formula, symmetry, system, theory, remark, result
monoclinic HfO2, P21/c, "C on O's site next to Ta on Hf's site, charge 0, spin 1/2, on the O site with 4 Hf at a mean 2.20 Å, about C1 symmetry, nucleus: O with 3 Hf at 2.13 to 2.29 Å and 1 Ta at 2.26 Å, 2.62 Å from the atom with the most spin", PBEsol on HSE06 geometries, this charge is never the stable one, isotropic ¹⁷O hyperfine coupling a -14.0 MHz; axial ¹⁷O hyperfine coupling b (A∥ = a + 2b) -5.29 MHz; quadrupole coupling eQVzz/h of ¹⁷O -1.48 MHz; net spin on the atom (in its Voronoi cell) 0.035 electrons
HfZrO4, Pc, "silicon–hydrogen complex (Si_Hf–H_i), polar orthorhombic phase, Hf and Zr in alternate (001) planes, charge 0, spin 1/2, about C1 symmetry, nucleus: O with 1 Si at 1.64 Å, 1 Hf at 2.12 Å and 1 Zr at 2.26 Å, 1.64 Å from the atom with the most spin", r2SCAN on HSE06 geometries, this charge is never the stable one; in a test radical the isotropic part was over 25% off the all-electron value, isotropic ¹⁷O hyperfine coupling a -27.8 MHz; axial ¹⁷O hyperfine coupling b (A∥ = a + 2b) -5.69 MHz
alpha-Al2O3, -, "carbon–germanium complex (C_Al–Ge_Al), charge +1, spin 1/2, about C3 symmetry, nucleus: O with 4 Al at 1.84 to 1.97 Å, 2.57 Å from the atom with the most spin, mean of 3 alike", DFT-HSE06, -, isotropic ¹⁷O hyperfine coupling a -6.77 MHz; axial ¹⁷O hyperfine coupling b (A∥ = a + 2b) -2.75 MHz; quadrupole coupling eQVzz/h of ¹⁷O 2.49 MHz; field-gradient asymmetry η 0.52; net spin on the atom (in its Voronoi cell) 0.018 electrons; net s spin on the atom (in its PAW sphere) 0.001 electrons
monoclinic ZrO2, -, "carbon–carbon complex (C_O–C_O), charge +1, spin 1/2, on the O site with 3 Zr at a mean 2.09 Å and the O site with 3 Zr at a mean 2.09 Å, about C1 symmetry, nucleus: O with 4 Zr at 2.16 to 2.28 Å, 2.97 Å from the atom with the most spin", r2SCAN on HSE06 geometries, in a test radical the isotropic part was over 25% off the all-electron value, isotropic ¹⁷O hyperfine coupling a -5.66 MHz; axial ¹⁷O hyperfine coupling b (A∥ = a + 2b) -3.34 MHz
MgO, Fm-3m, "B on Mg's site next to Sc on Mg's site, charge -1, spin 1/2, about Cs symmetry, nucleus: O with 1 B at 1.37 Å and 5 Mg at 2.05 to 2.41 Å, 1.37 Å from the atom with the most spin", DD-PBE0 on HSE06 geometries, -, isotropic ¹⁷O hyperfine coupling a -9.78 MHz; axial ¹⁷O hyperfine coupling b (A∥ = a + 2b) -13.5 MHz; quadrupole coupling eQVzz/h of ¹⁷O 2.96 MHz; net spin on the atom (in its Voronoi cell) 0.069 electrons